First-principles data

When Cs2Cu6S5 (space group I4/mmm) is calculated with r2SCAN, the enthalpy of formation is -0.60 eV atom⁻¹.
When Bi$_{7}$Cu$_{8}$P$_{16}$TeSe$_{48}$ (space group C2) is calculated with r2SCAN+D4, the enthalpy of formation is -0.19 eV atom⁻¹.
When Ni$_{13}$Ir$_{2}$O$_{16}$ (space group R$\bar{3}$m) is calculated with r2SCAN+U, the enthalpy of formation is -1.09 eV atom⁻¹.
We ran r2SCAN on ZnHfTa2O8 (space group C2/c) and found that its enthalpy of formation is -3.05 eV atom⁻¹.
We ran r2SCAN+rVV10 on Mg$_{3}$GeTe (space group Pmm2) and found that its enthalpy of formation is -0.57 eV atom⁻¹.
We ran r2SCAN on CaMnO$_{2}$ (space group R$\bar{3}$m) and found that its enthalpy of formation is -2.53 eV atom⁻¹.
When Pb$_{4}$Zr$_{9}$N$_{6}$ (space group P$\bar{3}$m1) is calculated with r2SCAN, the enthalpy of formation is -1.28 eV atom⁻¹.
When LiBeSb (space group F$\bar{4}$3m) is calculated with r2SCAN+rVV10, the enthalpy of formation is -0.34 eV atom⁻¹.
We ran r2SCAN on pyrochlore Cd$_{2}$Ta$_{2}$O$_{7}$ and found that its enthalpy of formation is -2.50 eV atom⁻¹.
When Co$_{4}$IrPd$_{4}$ (space group C2/m) is calculated with r2SCAN, the enthalpy of formation is 0.06 eV atom⁻¹.
We ran r2SCAN on Mn$_{7}$C$_{3}$ (space group Pnma) and found that its enthalpy of formation is 0.01 eV atom⁻¹. Experimentally, it has a formation enthalpy of -26.5 kcal/mol (298 K).
When Hf4Ir2Pd2Sn2SbAs (space group Pm) is calculated with r2SCAN, the enthalpy of formation is -0.66 eV atom⁻¹.
We ran r2SCAN+U on FeOF (space group Pbam) and found that its enthalpy of formation is -2.12 eV atom⁻¹.
When MgNiIr (space group Cmcm) is calculated with PBEsol, the enthalpy of formation is -0.27 eV atom⁻¹.
When antiperovskite Mn$_{3}$SnN (space group Pm$\bar{3}$m) is calculated with r2SCAN, the enthalpy of formation is -0.33 eV atom⁻¹.
We ran r2SCAN on Y$_{7}$Mg$_{13}$ (space group P4/nmm) and found that its enthalpy of formation is -0.08 eV atom⁻¹.